Simulation summary

1. Sc3Mn2PdGe3 (Amm2), (010) surface, 11.3 Å film: HSE06 (remark: not the ground state; doubtful: it includes the strain energy of another functional's geometry) surface energy per unit area 1.67 J m-2
2. Zr3Ir2AuAl3 (P-62m), (10-10) surface, 18.9 Å film: vdW-DF-cx vacuum work function 3.57 eV
3. fluorite-type AuGa$_2$ (111), d$_{slab}$ = 3.5 Å: r2SCAN density of electronic states g(E) within roughly 0.2 eV on either side of the Fermi level 0.355 states/eV per atom
4. ordered In$_{0.5}$Ga$_{0.5}$As$_{0.5}$Sb$_{0.5}$ (P1, no. 1), neutral As-on-Ga antisite defect (As$_{Ga}$) (next to 3 As and 1 Sb), 32-atom supercell, elemental reference states: PET-OMat-S (machine-learned potential) formation energy 1.24 eV
5. YFeSi (P4/nmm, no. 129): PBEsol+SOC density of electronic states g(E) within roughly 0.2 eV on either side of the Fermi level 0.963 states/eV per atom
6. Tl$_3$SeF (100) (P2$_1$/m, no. 11), d$_{slab}$ = 15.2 Å: MS0 (remark: doubtful: it includes the strain energy of another functional's geometry) surface energy per unit area 0.16 J m-2
7. ordered Si$_{0.5}$Ge$_{0.375}$Sn$_{0.125}$ (C2, no. 5), C-for-Sn substitution (C$_{Sn}$), substitution level 1/6: vdW-DF3-opt2 (remark: doubtful: it includes the strain energy of another functional's geometry) energy of substitution 0.53 eV
8. Ta$_4$GaGeC$_2$ (11$\bar{2}$0) (P$\bar{6}$m2, no. 187), d$_{slab}$ = 4.7 Å: HSE06 (remark: doubtful) density of electronic states g(E) within roughly 0.2 eV on either side of the Fermi level 0.274 states/eV per atom
9. AgAuIn$_2$Sn$_2$ (P$\bar{4}$m2, no. 115): r2SCAN V/N 24.7 Å³ per atom
10. MgTi$_2$Nb (110) (P4/mmm, no. 123), d$_{slab}$ = 4.7 Å: HSE06 vacuum work function 3.87 eV
11. Hf$_4$RhCu (P4/mmm, no. 123): PBEsol (remark: without LO-TO splitting) ω$_{max}$(Γ) 172 cm^-1
12. Sc$_4$RhZnGa$_2$ (R$\bar{3}$m, no. 166): LDA density of electronic states g(E) within roughly 0.4 eV on either side of the Fermi level 0.579 states/eV per atom
13. ZrTeS$_4$ (C2/m, no. 12), two-dimensional (2D) nanosheet, N = 3 layers: HSE06+D3 ionisation energy 6.20 eV
14. RbKAuP (Amm2), neutral Au vacancy, 32-atom cell: HSE06 calculated largest energy gap near the Fermi level 0.847 eV, calculated HOMO-LUMO gap 0.191 eV, total magnetization of the cell 1 μB, highest spin magnetic moment among all atomic sites 0.292 μB
15. LaAg$_2$Zn (10$\bar{1}$0) (R$\bar{3}$m, no. 166), d$_{slab}$ = 7.9 Å: HSE06 calculated E$_g$ 0.00 eV
16. Sr$_2$ZnSb$_2$ (Cmc2$_1$, no. 36): PBEsol calculated E$_g$ 0.36 eV
17. AcFI$_2$, Te-for-I substitution (Te$_{I}$) in a sheet, substitution level 1/18: HSE06 ionisation energy 6.59 eV
18. PdAuIn$_2$ (10$\bar{1}$0) (P$\bar{3}$m1, no. 164), d$_{slab}$ = 10.9 Å: BEEF-vdW vacuum work function 4.14 eV
19. Be$_{12}$W (I4/mmm, no. 139): HISS+SOC density of electronic states g(E) within roughly 0.4 eV on either side of the Fermi level 0.109 states/eV per atom
20. YScRhNi (F$\bar{4}$3m, no. 216), Zr-for-Sc substitution (Zr$_{Sc}$), substitution level 1/8: r²SCAN+SOC (remark: doubtful: it includes the strain energy of another functional's geometry) energy of substitution 0.31 eV
21. Sc$_5$Au$_4$In (P4/mmm, no. 123), neutral Sc-on-Au antisite defect (Sc$_{Au}$) (site 1 of 2), 40-atom host supercell: r2SCAN density of electronic states g(E) within roughly 0.4 eV on either side of the Fermi level 0.802 states/eV per atom
22. Hf3ZrN4 (P-6m2): r2SCAN cell length a 3.147 Å, length of lattice vector c 10.86 Å
23. HgZnCdSSe$_2$ (P1, no. 1): PBEsol (remark: doubtful: it relaxed to a cell whose proportions differ from the given one's by over 8%) V/N 25.1 Å³ per atom
24. Ag2MnGeS4 (I-4), neutral Cu interstitial, 32-atom cell, from the pure elements: r²SCAN+rVV10 formation energy 1.54 eV